Simulation summary

Q: What does harmonic transition-state theory on optB88-vdW//rev-vdW-DF2 give for *CH₃CH → *CH₂CH + *H on the N/Ti-terminated TiN(100) facet (remark: the same calculation in rev-vdW-DF2 missed its lab check on barriers)?
A: The decadic logarithm of the forward rate coefficient in s⁻¹ at 200 °C is 2.5, the decadic logarithm of the forward rate coefficient in s⁻¹ at 300 °C is 4.4, the decadic logarithm of the forward rate coefficient in s⁻¹ at 400 °C is 5.7 and the log10 of the reverse rate constant in s⁻¹ at 300 °C, per site at unit coverages is 4.4.

Q: What does harmonic transition-state theory on rev-vdW-DF2 give for the surface reaction Mo(CH₂CHCH₂)(ads) + O(ads) → Mo(CH₂CHCH)(ads) + OH(ads) on Mo(110) (remark: this method missed its lab check on barriers)?
A: The log10 of the forward rate constant in s⁻¹ at 200 °C, per site at unit coverages is 0.8, the log10 of the forward rate constant in s⁻¹ at 300 °C, per site at unit coverages is 2.9, the log10 of the forward rate constant in s⁻¹ at 400 °C, per site at unit coverages is 4.4 and the log10 of the reverse rate constant in s⁻¹ at 300 °C, per site at unit coverages is 10.4.

Q: What does harmonic transition-state theory on optB88-vdW//rev-vdW-DF2 give for cleavage of chlorine from surface-bound SiCl₃, with SiCl₂ and Cl both staying adsorbed, on TaSi₂(101̄2) terminated by silicon (remark: the same calculation in rev-vdW-DF2 missed its lab check on barriers)?
A: The decadic logarithm of the forward rate coefficient in s⁻¹ at 200 °C is 9.7, the decadic logarithm of the forward rate coefficient in s⁻¹ at 300 °C is 10.2, the decadic logarithm of the forward rate coefficient in s⁻¹ at 400 °C is 10.5 and the log10 of the reverse rate constant in s⁻¹ at 300 °C, per site at unit coverages is 8.4.

Q: What does harmonic transition-state theory on rev-vdW-DF2 give for the reaction Cu(cyclo[CCH2CH2CHCHCH2CH2CH])(hfac)* → Cu(hfac)* + cyclo[CCH2CH2CHCHCH2CH2CH]* on Al-terminated θ-CuAl2(001) (hfac: hexafluoroacetylacetonate) (remark: this method missed its lab check on barriers; the surface itself rearranges; the saddle has no imaginary mode on a rigid slab)?
A: The decadic logarithm of the forward rate coefficient in s⁻¹ at 200 °C is 1.5, the decadic logarithm of the forward rate coefficient in s⁻¹ at 300 °C is 3.4 and the decadic logarithm of the forward rate coefficient in s⁻¹ at 400 °C is 4.8.